First-principles data

According to r2SCAN molecular dynamics, one impact of a neutral 50 eV Ar atom on substrate-free single-layer h-BN (incident at 75° from the normal, on a line that passes 1.94 Å from N at the top and 1.56 Å from B at the top, slab at 0 K, depths below the host's highest atom, negative above it) (remark: one trajectory, not a mean) has a total kinetic energy of the slab atoms after 25.9 fs of 0.02 eV, a total kinetic energy of the slab atoms after 30.1 fs of 0.04 eV, a total kinetic energy of the slab atoms after 51.5 fs of 1.41 eV, a total kinetic energy of the slab atoms after 69.1 fs of 2.74 eV, a total kinetic energy of the slab atoms after 95.5 fs of 2.47 eV and a total kinetic energy of the slab atoms after 117.4 fs of 2.17 eV.

According to DFT (r2SCAN), migration of the Fe interstitial in Ti (space group P63/mmc) has a Fe magnetic moment at the saddle point of 0 μB, a defect relaxation volume in the saddle-point configuration of 12.7 Å³ and a shortest Fe–Ti separation in the transition-state geometry of 2.26 Å.

At the transition-state theory on rev-vdW-DF2 with r2SCAN+rVV10's prefactor level, a single Al atom adsorbed on the bare (-111) surface of monoclinic ZrO2 (remark: the same calculation in r2SCAN+rVV10 missed its lab check on barriers) shows a hopping rate per path in the second easiest direction at 25 °C of 0.0011 s⁻¹, a hopping rate per path in the second easiest direction at 100 °C of 1.9 s⁻¹, a hopping rate per path in the second easiest direction at 250 °C of 8900 s⁻¹ and a hopping rate per path in the second easiest direction at 400 °C of 970000 s⁻¹.

At the LAK on r2SCAN geometries level, an O atom (bonded to 3 Ga at 1.82 to 2.09 Å) (the lower in coupling of 2 such) in amorphous Ga2O3 (sample 6, generated by quenching, no defect introduced) (remark: such values missed their lab check; a learned potential made the glass) shows a ¹⁷O NMR quadrupolar coupling parameter C_Q of 4.10 MHz.

At the PBEsol on HSE06 geometries level, O on As's site next to Te on As's site in zinc-blende GaAs (space group F-43m) (charge +1, spin 1/2, about C1 symmetry) (remark: this charge is never the stable one) shows a N↑ − N↓ summed over all As atoms of 0.34 electrons, a N↑ − N↓ summed over all Ga atoms of 0.56 electrons, a N↑ − N↓ summed over all O atoms of 0.08 electrons and a N↑ − N↓ summed over all Te atoms of 0.01 electrons.

According to HSE06-D3(BJ)//r2SCAN+rVV10, the etch step (*CH2)SiF(CH3)2 + HF(g) → *CH3 + SiF2(CH3)2(g) (HF breaking the last Si-C back bond) on hydroxylated α-cristobalite SiO2(101) (4.9 OH/nm², single silanols) (A_cell = 1.63 nm²) has a computed pre-reaction bandgap of the thin slab with surface states of 7.31 eV, a highest occupied level of the slab relative to the vacuum level before reaction of -8.32 eV, an E_LUMO (slab, before reaction, vs. vacuum) of -1.01 eV, a computed thin-slab bandgap (transition state, surface states included) of 7.52 eV, a computed electronic band gap of the thin slab model at the end of the step, including surface states, with any evolved gas removed of 7.57 eV and a slab HOMO energy vs. vacuum after reaction, with any gas-phase product removed of -8.83 eV.

At the DFT (r2SCAN) level, an extra Ir atom in densified amorphous SiO2 (total cell charge -1, mean over cells of the lowest-energy site) (remark: the glass is a bond-switching model) shows an atoms-in-molecules (AIM) charge on Ir of -0.79 e and a total spin moment of the cell of 0.0 μB.

According to r2SCAN + T-matrix and Boltzmann transport, a Re dopant on a Mg site in rock-salt MgO (+2 charge state with 3 unpaired e⁻, excluding scattering by free carriers) (remark: this method missed its lab check on dopants that give free carriers; the defect's scattering is probably a little low; leaves out scattering by the defect's spin or reorientation) has a phononic thermal conductivity at 300 K with 1 × 10¹⁷ defects per cubic centimeter of 53.7 W m-1 K-1, a phononic thermal conductivity at 300 K with 1 × 10¹⁸ defects per cubic centimeter of 53.4 W m-1 K-1, a phonon thermal conductivity at 300 K and a defect density of 1 × 10¹⁹ cm⁻³ of 50.3 W m-1 K-1, a phonon thermal conductivity at 300 K and a defect density of 1 × 10²⁰ cm⁻³ of 35.9 W m-1 K-1 and a lattice part of the thermal conductivity at 300 K with 1 × 10²¹ defects per cm³ of 13.4 W m-1 K-1.

At the hybrid DFT (HSE06) level, Pt on Ti's site in tetragonal SrTiO3 (space group I4/mcm) (charge -1, spin 1/2, about C1 symmetry, nucleus: O with 1 Ti at 1.79 Å, 1 Pt at 2.17 Å and 3 Sr at 2.54 to 2.77 Å, 2.17 Å from the atom with the most spin) (remark: some of the distortion may be the host's own) shows a ¹⁷O A_iso of -134 MHz, a uniaxial hyperfine constant b of the oxygen-17 nucleus (A∥ = a + 2b) of -16.2 MHz, an e²qQ/h for ¹⁷O of -2.67 MHz, an EFG asymmetry parameter η of 0.20, a spin density integrated over the atom's Voronoi cell of 0.110 electrons and a PAW-sphere s spin population of the atom of 0.015 electrons.

At the DFT (r2SCAN) level, a Mg dopant on a Si site next to a Ti dopant on a Si site in beta-Si3N4 (space group P63/m) (charge -1, C1 symmetry, local vibrational mode: the 2nd highest of 4, mostly of atoms other than the defect's Mg) (remark: may lie within the host's longitudinal optical band) shows a kinetic energy distribution (KED) fraction for the more strongly contributing of 2 N atoms located 1.93 Å from the defect Mg of 0.29 and a KE(N)/KE(mode) for N at 1.93 Å from defect Mg (lower ratio of 2 such atoms) of 0.26.

According to rev-vdW-DF2, O3 adsorbed on Ru(10-15) precovered with 5.9 C2H5 per nm² (1.35 nm² cell) (remark: includes a transfer of charge that depends on the cell, and is probably overstated; an adsorbed state may be short-lived; only a state on top of the layer, and a chemisorbed one may have been missed; it may split as it lands; the layer has a lower arrangement that the search missed; the search may have missed a lower arrangement of the layer) has a r_max(O–O), adsorbate-internal bonds of 1.33 Å.

According to rev-vdW-DF2, the reaction Rh(acac)3* + H* → Rh(acac)2* + Hacac* on Rh(211) precovered with 10.1 H per nm² (1.78 nm² cell, Hacac: acetylacetone (enol), acac: acetylacetonate) (remark: this method missed its lab check on clean surfaces' barriers; the barrier may be too low, as DFT didn't follow the whole path; a lower path may have been missed; only an estimate, as no saddle converged) has a ΔE‡ from the separately adsorbed reactants of 1.86 eV.

According to hybrid DFT (HSE06), a P dopant on a Si site next to the H interstitial in zircon-type ZrSiO4 (charge -1, spin 1/2, about C1 symmetry, nucleus: O with 1 Si at 1.61 Å and 2 Zr at 2.19 to 2.23 Å, 2.23 Å from the atom with the most spin) (remark: this charge is never the stable one; the sign means little, as η is near 1) has an e²qQ/h for ¹⁷O of -2.78 MHz and an EFG asymmetry parameter η of 0.91.

According to r2SCAN+rVV10, a C atom (in C12H35HfN4; bonded to 3 H and N; one of 4 alike) of reacted Hf(NEtMe)4 (turned into C12H35HfN4 (with H3 from the slab, on O)) on TiN(111) covered by 2/3 ML O + 1/3 ML OH, both on the N sites that continue the bulk lattice (surface concentration Γ = 0.62 nm⁻²) (remark: an idealized termination; other products may be lower) has a C–H bond length of 1.09 Å, a C–N bond length of 1.49 Å and a height h above the top non-H atom of the adsorbate-free slab of 2.5 Å.

At the PBE0-D3(BJ)/SMD//B3LYP-D4 level, GeH(SiH3)2-H + H2O2 + F⁻ in water, oxidation at the Ge-H bond (cluster model of SiGe) (3 extra explicit H2O, preassociated etchant at 1 mol/L, concerted oxidation) (remark: this method missed its lab check) shows a ΔG of the reactant complex vs. separated reactants (25 °C) of 21.2 kJ mol⁻¹, a TS free energy vs. isolated reactants (Ge-O and H-O made, Ge-H and O-O broken, with H transfer) at 25 °C of 131.0 kJ mol⁻¹ and a G_rel of the product complex (25 °C, reference: infinitely separated reactants) of -326.8 kJ mol⁻¹.

According to ωB97X-D3(BJ), the protonolysis reaction WHCl5(g) + H2(g) → WH2Cl4(g) + HCl(g) has a distance between the newly bonded W and H atoms in the first product of 1.66 Å, a W–H Mayer bond order in the first product (new bond) of 0.90, a charge on W in the first product from Hirshfeld population analysis of 0.48 e, a r_H–Cl (new bond in product 2) of 1.28 Å and a second-product Mayer bond order for the newly created H–Cl bond of 0.99.